Simulation summary

Compound; Space group; Case; Method; Density of states within about 0.4 eV of the Fermi level [states/eV per atom]
VW₂B₂ (vanadium tungsten boride); No. 127; Sn_V, 1 of 6 replaced; DFT (r2SCAN); 0.402
MgCuSb; Pnma; -; DFT (r2SCAN); 0.108
YPd₃AuB (yttrium palladium gold boride); No. 162; -; DFT (PBEsol); 0.373
HfTiN2; R-3m; Se substituting for N, 1 in 14; OFR2; 0.417
ordered Ba₀.₅Sr₁.₅Cu; No. 12; -; vdW-DF2; 0.904
La4GePTe2; P2/m; Br substituting for P, 1 in 4; DFT (PBEsol); 0.393
Sr3Ni4Ge4; I-43m; neutral Ge-on-Ni antisite, 33-atom cell; DFT (r2SCAN); 0.541
Sr-Mg-Al compound SrMgAl₃; No. 119; -; r2SCAN-L; 0.293